DFT results

Task: estimate the PET-MAD-S 1.6 (machine-learned potential) result for InGaAlSb3 [Cmc21].
Answer: compression modulus 47 GPa

Q: What does TM give for Sc₂AsS [R3̄m]?
A: The N(E) within ~0.2 eV of EF is 0.368 states/eV per atom and the average electron speed at the Fermi level is 6.338 10⁵ m/s.